amorphous InZnO_x (In/Zn = 1/3), O atom (neighbours Zn at 1.98 Å (which has 4 O), In at 2.06 Å (5 O), Zn at 2.07 Å (4 O), In at 2.17 Å (5 O); 3.47 Å from the defect) at an O vacancy (charge +2; the missing O was bonded to 1 In and 3 Zn; nearest metals Zn at 1.7 Å, In at 2.0 Å, Zn at 2.6 Å, Zn at 3.1 Å and Zn at 3.2 Å) by DFT (r2SCAN) (remark: not checked against measurements; a learned potential made the glass; without the cell's charged background, about 0.2 eV higher per unit of positive charge; with the core hole its sign may differ) → initial-state ΔBE(O 1s) vs. the O mean in the defect-free film -0.51 eV, change in the atom's initial-state O 1s binding energy on introducing the defect -0.42 eV